Calculated properties

Task: estimate the optB88-vdW//rev-vdW-DF2 result for HCHO/Mo(110) (remark: the same calculation in rev-vdW-DF2 missed its lab check on binding energies).
Answer: harmonic free energy of adsorption at 10 Pa (200 °C) -1.06 eV, harmonic free energy of adsorption at 10 Pa (300 °C) -0.80 eV and harmonic free energy of adsorption at 10 Pa (400 °C) -0.54 eV

Task: estimate the r2SCAN+rVV10//rev-vdW-DF2 result for a PH$_3$ surface species on tetragonal MoSi$_2$(110) with Mo and Si in the outermost layer (remark: the same calculation in rev-vdW-DF2 missed its lab check on binding energies).
Answer: harmonic free energy of adsorption at 10 Pa (200 °C) -0.47 eV, harmonic free energy of adsorption at 10 Pa (300 °C) -0.24 eV and harmonic free energy of adsorption at 10 Pa (400 °C) -0.02 eV

Q: What does optB88-vdW//rev-vdW-DF2 give for CH$_3$C(CH$_2$)CH$_3$* on N/Ti-terminated TiN(100) (remark: the same calculation in rev-vdW-DF2 missed its lab check on binding energies)?
A: The harmonic free energy of adsorption at 10 Pa (200 °C) is 0.46 eV, the harmonic free energy of adsorption at 10 Pa (300 °C) is 0.70 eV and the harmonic free energy of adsorption at 10 Pa (400 °C) is 0.93 eV.

Task: estimate the r2SCAN+rVV10//rev-vdW-DF2 result for BH$_2$OC(CF$_3$)(CHC(CF$_3$)(O))/Ir(111) (remark: the same calculation in rev-vdW-DF2 missed its lab check on binding energies; a bond is so stretched that an adsorbate may be little more than its pieces; some starts fell apart, so it may be short-lived).
Answer: harmonic free energy of adsorption at 10 Pa (200 °C) -1.39 eV, harmonic free energy of adsorption at 10 Pa (300 °C) -1.08 eV and harmonic free energy of adsorption at 10 Pa (400 °C) -0.78 eV

Task: estimate the rev-vdW-DF2 result for N$_2$H$_4$/Rh(211) (remark: this method missed its lab check on binding energies).
Answer: harmonic free energy of adsorption at 10 Pa (200 °C) -0.51 eV, harmonic free energy of adsorption at 10 Pa (300 °C) -0.26 eV and harmonic free energy of adsorption at 10 Pa (400 °C) -0.01 eV

Q: What does RPBE//rev-vdW-DF2 give for PtF$_6$* on Si-terminated PtSi(011) (setting with b < a < c) (remark: the same calculation in rev-vdW-DF2 missed its lab check on binding energies; some starts fell apart, so it may be short-lived)?
A: The harmonic free energy of adsorption at 10 Pa (200 °C) is -4.26 eV, the harmonic free energy of adsorption at 10 Pa (300 °C) is -4.01 eV and the harmonic free energy of adsorption at 10 Pa (400 °C) is -3.76 eV.

Task: estimate the r2SCAN+rVV10//rev-vdW-DF2 result for SiI$_2$ adsorbed on the Si-terminated CoSi$_2$(111) surface (remark: the same calculation in rev-vdW-DF2 missed its lab check on binding energies).
Answer: harmonic free energy of adsorption at 10 Pa (200 °C) -1.53 eV, harmonic free energy of adsorption at 10 Pa (300 °C) -1.25 eV and harmonic free energy of adsorption at 10 Pa (400 °C) -0.98 eV

Task: estimate the optB88-vdW//rev-vdW-DF2 result for surface-bound HF on silicon-terminated tetragonal WSi$_2$(112) (remark: the same calculation in rev-vdW-DF2 missed its lab check on binding energies).
Answer: harmonic free energy of adsorption at 10 Pa (200 °C) 0.66 eV, harmonic free energy of adsorption at 10 Pa (300 °C) 0.85 eV and harmonic free energy of adsorption at 10 Pa (400 °C) 1.03 eV

Q: What does optB88-vdW//rev-vdW-DF2 give for CH$_3$NCHC(CH$_2$)OH on Ni-terminated δ-Ni$_2$Si(100), axes b < a < c (remark: the same calculation in rev-vdW-DF2 missed its lab check on binding energies)?
A: The harmonic free energy of adsorption at 10 Pa (200 °C) is -0.63 eV, the harmonic free energy of adsorption at 10 Pa (300 °C) is -0.35 eV and the harmonic free energy of adsorption at 10 Pa (400 °C) is -0.07 eV.

Task: estimate the RPBE//rev-vdW-DF2 result for MoOI$_4$ adsorbed on the Si-terminated Mo$_5$Si$_3$(110) surface (remark: the same calculation in rev-vdW-DF2 missed its lab check on binding energies; some starts fell apart, so it may be short-lived).
Answer: harmonic free energy of adsorption at 10 Pa (200 °C) -0.81 eV, harmonic free energy of adsorption at 10 Pa (300 °C) -0.50 eV and harmonic free energy of adsorption at 10 Pa (400 °C) -0.19 eV

Q: What does optB88-vdW//rev-vdW-DF2 give for Al(CH3CH(CH3)O)I2 adsorbed on Al-terminated Al3Ti(110) (remark: the same calculation in rev-vdW-DF2 missed its lab check on binding energies)?
A: The harmonic free energy of adsorption at 10 Pa (200 °C) is -1.47 eV, the harmonic free energy of adsorption at 10 Pa (300 °C) is -1.17 eV and the harmonic free energy of adsorption at 10 Pa (400 °C) is -0.88 eV.

Task: estimate the optB88-vdW//rev-vdW-DF2 result for Hacac adsorbed on Si-terminated IrSi(011) (axes b < a < c) (Hacac: acetylacetone (enol)) (remark: the same calculation in rev-vdW-DF2 missed its lab check on binding energies).
Answer: harmonic free energy of adsorption at 10 Pa (200 °C) -0.20 eV, harmonic free energy of adsorption at 10 Pa (300 °C) 0.10 eV and harmonic free energy of adsorption at 10 Pa (400 °C) 0.41 eV